Calculated properties

r2SCAN meta-GGA gives Mo8Si15Sb in P4mm, no. 99 a heat of formation of -0.37 eV per atom.
r2SCAN meta-GGA gives K2NiO2 in I4/mmm, no. 139 a heat of formation of -1.34 eV per atom.
r2SCAN meta-GGA predicts that La3Cu4Si4 in Immm, no. 71 has a heat of formation of -0.60 eV per atom.
HSE06 hybrid DFT predicts that Sc2GaSiSe4 in P-3m1, no. 164 has a heat of formation of -1.35 eV per atom.
r²SCAN+rVV10 predicts that Li5IrPt4In6 in F-43m has a heat of formation of -0.52 eV per atom.
r2SCAN meta-GGA predicts that Hf2ZrO6 in Pca21, no. 29 has a heat of formation of -3.76 eV per atom.
r²SCAN+U predicts that Ni13OsO14 in R-3 has a heat of formation of -1.06 eV per atom.
r2SCAN meta-GGA gives ThOsAl2 in Cmcm, no. 63 (treated as non-magnetic) a heat of formation of -0.55 eV per atom.
r2SCAN meta-GGA predicts that ScNbGe in P4/nmm, no. 129 has a heat of formation of -0.72 eV per atom.
r2SCAN meta-GGA predicts that Zr8Rh4B19 in P-3m1, no. 164 has a heat of formation of -0.86 eV per atom.
r2SCAN meta-GGA gives Ta2CN in I41/amd, no. 141 a heat of formation of -0.86 eV per atom.
r²SCAN+U predicts that Li2ZnMo2O8 in R3, no. 146 has a heat of formation of -2.04 eV per atom.
r²SCAN+rVV10 gives Li2TbYTe4 in P2/m, no. 10 a heat of formation of -1.50 eV per atom.
r2SCAN meta-GGA predicts that LiFeIr3Al in P3m1 has a heat of formation of -0.50 eV per atom.
r²SCAN+rVV10 gives BiCdO2Cl in I4mm, no. 107 a heat of formation of -1.36 eV per atom.
r²SCAN+rVV10 gives OsGe2 in Cmce, no. 64 a heat of formation of 0.03 eV per atom.